According to r2SCAN, Ba₂TiSnS₆ (P4mm, tetragonal) (remark: doubtful: the cell and its end members may not have kept one structure) has an E_mix (ref. BaTiS₃ and BaSnS₃, both P4mm) of 43.45 meV/atom.
According to PBEsol, Ba₄TiSn₃S₁₂ (I4mm, tetragonal) (remark: doubtful: the cell and its end members may not have kept one structure) has an E_mix (ref. BaTiS₃ and BaSnS₃, both P4mm) of 28.78 meV/atom.
According to PBEsol, Ba4Ti3SnS12 (I4mm) (remark: doubtful: the cell and its end members may not have kept one structure) has an E_mix (ref. BaTiS₃ and BaSnS₃, both P4mm) of 33.40 meV/atom.